Q: What does DFT (r2SCAN) give for tetragonal MoNi14Ge [P4/mmm]?
A: The ΔH_f is -0.02 eV/atom.

Q: What does DFT (r2SCAN) give for monoclinic RaLaZnRuO6 [Cm]?
A: The ΔH_f is -2.29 eV/atom.

Q: What does r2SCAN+rVV10 give for triclinic C13H9NO4 [P-1]?
A: The ΔH_f is -0.13 eV/atom.

Q: What does DFT (r2SCAN) give for orthorhombic Y2Ga3Ge [Pmm2]?
A: The ΔH_f is -0.76 eV/atom.

Task: estimate the r2SCAN+rVV10 result for monoclinic (O2)Bi2F7 [C2/m].
Answer: ΔH_f -1.86 eV/atom

Task: estimate the DFT (r2SCAN) result for Ca5Ir2Bi [I4/mcm].
Answer: ΔH_f -0.61 eV/atom

Q: What does r2SCAN+rVV10 give for monoclinic RbUI6 [C2/m]?
A: The ΔH_f is -1.12 eV/atom.

Task: estimate the DFT (r2SCAN) result for Ti2Pd2Zn3 [C2/m].
Answer: ΔH_f -0.41 eV/atom

Q: What does DFT (r2SCAN) give for La2Y2In3 [Cmmm]?
A: The ΔH_f is -0.49 eV/atom.

Task: estimate the DFT (r2SCAN) result for orthorhombic MoPt2GeSi2 [Pmc21].
Answer: ΔH_f -0.55 eV/atom

Q: What does DFT (r2SCAN) give for CaSn4 [Cmcm]?
A: The ΔH_f is -0.25 eV/atom.

Q: What does r2SCAN+rVV10 give for orthorhombic CsRb2CaBr5 [Immm]?
A: The ΔH_f is -2.11 eV/atom.

Task: estimate the DFT (r2SCAN) result for monoclinic Ag3Sc(AsO4)2 [C2/m].
Answer: ΔH_f -1.48 eV/atom

Task: estimate the DFT (r2SCAN) result for tetragonal TiAl8 [I4/mmm].
Answer: ΔH_f -0.10 eV/atom

Task: estimate the DFT (r2SCAN) result for orthorhombic CaLuCuSeS2 [Cmcm].
Answer: ΔH_f -1.80 eV/atom

Task: estimate the DFT (r2SCAN) result for La2CoGa [Cmcm].
Answer: ΔH_f -0.24 eV/atom

Q: What does DFT (r2SCAN) give for orthorhombic Rb2AsO3F [Pnma]?
A: The ΔH_f is -2.02 eV/atom.

Q: What does DFT (r2SCAN) give for Ba2CuSi2O7 [C2/c]?
A: The ΔH_f is -2.80 eV/atom.

Task: estimate the DFT (r2SCAN) result for tetragonal V3Cr2 [I4/mmm].
Answer: ΔH_f 0.02 eV/atom

Q: What does DFT (r2SCAN) give for SrAlIO6 [P-31c]?
A: The ΔH_f is -1.96 eV/atom.

Q: What does DFT (r2SCAN) give for Mg3NiPd2 [P4/mmm]?
A: The ΔH_f is -0.50 eV/atom.

Task: estimate the r2SCAN+U result for triclinic Ca2CoPtO6 [P-1].
Answer: ΔH_f -1.85 eV/atom

Task: estimate the DFT (r2SCAN) result for MoPt9In2 [P4/mmm].
Answer: ΔH_f -0.40 eV/atom

Q: What does r2SCAN+rVV10 give for monoclinic Cs2RbPuCl6 [P21/c]?
A: The ΔH_f is -2.43 eV/atom.